Calculated properties

Crystal; Space group; System; experimental value; Method; Result
SiGe; P3m1, #156; -; -; GFN1-xTB (tight binding); "arithmetic mean of the Voigt and Reuss shear moduli 37.65 GPa; Young's modulus (Voigt–Reuss–Hill average) 96.88 GPa; C11 133.5 GPa; C12 51.97 GPa; C13 40.19 GPa; C33 149.2 GPa"
Ca2SiN2Cl2; C2/m; at 2 GPa; -; PBE; "arithmetic mean of the Voigt and Reuss shear moduli 19.10 GPa; Young's modulus (Voigt–Reuss–Hill average) 51.11 GPa"
Sr2HfTiO6; Amm2; -; -; MACE-MPA-0 (machine-learned potential); "arithmetic mean of the Voigt and Reuss shear moduli 78.69 GPa; Young's modulus (Voigt–Reuss–Hill average) 197.5 GPa; VRH Poisson's ratio 0.255; polycrystalline longitudinal sound velocity 6.236 km/s; transverse sound velocity v_t of the polycrystalline aggregate 3.577 km/s; elastic Debye temperature θ_D 497.6 K"
Hf5CN4; R-3m, #166; -; -; MACE-MPA-0 (machine-learned potential); "arithmetic mean of the Voigt and Reuss shear moduli 150.4 GPa; Young's modulus (Voigt–Reuss–Hill average) 381.3 GPa; C11 474.5 GPa; C12 173.4 GPa; C13 182.3 GPa; C33 438.7 GPa"
AlN; P63/mmc; started as NiAs type; "AlN (P63mc): shear modulus 127 GPa (ceramic, hot pressed, 1% porosity), longitudinal speed of sound 10.79 km/s (ceramic, average over several tests, plate impact tests); AlN (phase not stated): Young's modulus 310 GPa (ceramic, liquid-phase sintered); AlN (wurtzite, P63mc): Poisson's ratio 0.239"; TPSS; "arithmetic mean of the Voigt and Reuss shear moduli 182.0 GPa; Young's modulus (Voigt–Reuss–Hill average) 438.3 GPa; ΔE relative to the ZB phase 275.0 meV/atom; VRH Poisson's ratio 0.204; polycrystalline longitudinal sound velocity 11.09 km/s"
La2I3Br3; P-6; -; -; PET-MAD-S 1.6 (machine-learned potential); "arithmetic mean of the Voigt and Reuss shear moduli 14.10 GPa; Young's modulus (Voigt–Reuss–Hill average) 36.08 GPa; C11 37.72 GPa; C12 13.81 GPa; C13 26.11 GPa; C33 51.67 GPa"
Nb2WMo2; R-3m, #166; -; -; PET-OMAD-S (machine-learned potential); "arithmetic mean of the Voigt and Reuss shear moduli 75.84 GPa; Young's modulus (Voigt–Reuss–Hill average) 204.0 GPa; C11 316.8 GPa; C12 165.4 GPa; C13 178.5 GPa; C33 297.3 GPa"
Sr2CrMoO8; I-4m2, #119; -; -; MACE-MPA-0 (machine-learned potential); "arithmetic mean of the Voigt and Reuss shear moduli 18.31 GPa; Young's modulus (Voigt–Reuss–Hill average) 49.40 GPa; C11 98.08 GPa; C12 17.16 GPa; C13 34.46 GPa; C33 133.0 GPa"
K2NaWF6; Fm-3m, #225; -; -; PET-OMat-S (machine-learned potential); "arithmetic mean of the Voigt and Reuss shear moduli 19.34 GPa; Young's modulus (Voigt–Reuss–Hill average) 49.71 GPa; C11 82.03 GPa; C12 16.86 GPa; C44 13.44 GPa"
L12 YAl3; Pm-3m; -; -; PET-OMat-S (machine-learned potential); "arithmetic mean of the Voigt and Reuss shear moduli 55.32 GPa; Young's modulus (Voigt–Reuss–Hill average) 132.1 GPa; C11 146.3 GPa; C12 34.69 GPa; C44 55.02 GPa; VRH Poisson's ratio 0.194"
cubic KCdF3; Pm-3m, #221; -; -; PBE; "arithmetic mean of the Voigt and Reuss shear moduli 20.82 GPa; Young's modulus (Voigt–Reuss–Hill average) 55.52 GPa; C11 105.1 GPa; C12 30.54 GPa; C44 13.80 GPa; VRH Poisson's ratio 0.333"
BaSrSnTiO6; Pmm2, #25; -; -; SevenNet-l3i5 (machine-learned potential); "arithmetic mean of the Voigt and Reuss shear moduli 81.64 GPa; Young's modulus (Voigt–Reuss–Hill average) 203.3 GPa; VRH Poisson's ratio 0.245; polycrystalline longitudinal sound velocity 6.380 km/s; transverse sound velocity v_t of the polycrystalline aggregate 3.707 km/s; elastic Debye temperature θ_D 512.7 K"
CdSnSSe; R3m; -; -; PBEsol; "arithmetic mean of the Voigt and Reuss shear moduli 24.77 GPa; Young's modulus (Voigt–Reuss–Hill average) 66.05 GPa; C11 101.9 GPa; C12 51.20 GPa; C13 51.05 GPa; C33 85.47 GPa"
Sn3SSe5; P3m1, #156; -; -; PET-OMat-S+D3(BJ) (machine-learned potential); "arithmetic mean of the Voigt and Reuss shear moduli 16.87 GPa; Young's modulus (Voigt–Reuss–Hill average) 42.99 GPa; C11 107.3 GPa; C12 34.40 GPa; C13 18.77 GPa; C33 21.29 GPa"
Rb2CuBiCl6; P4/mmm, #123; -; -; PET-MAD-S 1.6 (machine-learned potential); "arithmetic mean of the Voigt and Reuss shear moduli 11.80 GPa; Young's modulus (Voigt–Reuss–Hill average) 31.36 GPa; C11 61.93 GPa; C12 17.25 GPa; C13 19.92 GPa; C33 41.26 GPa"
CoFePt6; I4/mmm; -; -; MACE-MPA-0 (machine-learned potential); "arithmetic mean of the Voigt and Reuss shear moduli 96.21 GPa; Young's modulus (Voigt–Reuss–Hill average) 255.8 GPa; maximum zone-centre vibrational frequency of the computational cell 214.0 cm-1; VRH Poisson's ratio 0.329; polycrystalline longitudinal sound velocity 4.582 km/s; transverse sound velocity v_t of the polycrystalline aggregate 2.312 km/s"
hexagonal CdTe; -; -; CdTe (F-43m): shear modulus 14.2 GPa, Young's modulus 35.9 GPa (ceramic, 298 K, hot pressed); Stillinger-Weber (force field); "arithmetic mean of the Voigt and Reuss shear moduli 19.94 GPa; Young's modulus (Voigt–Reuss–Hill average) 51.76 GPa; C11 70.58 GPa; C12 30.34 GPa; C13 26.96 GPa; C33 73.96 GPa"
In8P3As5; P2, #3; -; -; MACE-MPA-0+D3(BJ) (machine-learned potential); "arithmetic mean of the Voigt and Reuss shear moduli 23.53 GPa; Young's modulus (Voigt–Reuss–Hill average) 62.88 GPa; VRH Poisson's ratio 0.336; H_V (empirical estimate) 3.553 GPa; polycrystalline longitudinal sound velocity 4.272 km/s; transverse sound velocity v_t of the polycrystalline aggregate 2.123 km/s"
B2 TaW; -; -; -; MACE-MPA-0 (machine-learned potential); "arithmetic mean of the Voigt and Reuss shear moduli 94.44 GPa; Young's modulus (Voigt–Reuss–Hill average) 255.9 GPa; C11 469.6 GPa; C12 206.8 GPa; C44 75.51 GPa; VRH Poisson's ratio 0.355"
Zr3VC4; Pm-3m, #221; -; -; PET-OMat-S (machine-learned potential); "arithmetic mean of the Voigt and Reuss shear moduli 161.7 GPa; Young's modulus (Voigt–Reuss–Hill average) 391.5 GPa; C11 468.4 GPa; C12 104.2 GPa; C44 149.3 GPa; VRH Poisson's ratio 0.211"
CuAu-ordered InGaP2; P-4m2, #115; -; -; GFN1-xTB (tight binding); "arithmetic mean of the Voigt and Reuss shear moduli 32.94 GPa; Young's modulus (Voigt–Reuss–Hill average) 85.77 GPa; C11 122.8 GPa; C12 36.37 GPa; C13 57.21 GPa; C33 102.8 GPa"
CoPt2Ni; Pmm2, #25; -; -; MACE-MPA-0 (machine-learned potential); "arithmetic mean of the Voigt and Reuss shear moduli 82.03 GPa; Young's modulus (Voigt–Reuss–Hill average) 220.1 GPa; VRH Poisson's ratio 0.342; polycrystalline longitudinal sound velocity 4.688 km/s; transverse sound velocity v_t of the polycrystalline aggregate 2.300 km/s; elastic Debye temperature θ_D 322.2 K"
InAlPSb; R3m, #160; -; -; PET-OMat-S (machine-learned potential); "arithmetic mean of the Voigt and Reuss shear moduli 29.21 GPa; Young's modulus (Voigt–Reuss–Hill average) 73.96 GPa; C11 97.34 GPa; C12 33.49 GPa; C13 26.31 GPa; C33 107.2 GPa"
HfZr3S8; Amm2, #38; -; -; SevenNet-0 (machine-learned potential); "arithmetic mean of the Voigt and Reuss shear moduli 19.38 GPa; Young's modulus (Voigt–Reuss–Hill average) 55.08 GPa; VRH Poisson's ratio 0.421; polycrystalline longitudinal sound velocity 5.468 km/s; transverse sound velocity v_t of the polycrystalline aggregate 2.023 km/s; elastic Debye temperature θ_D 249.0 K"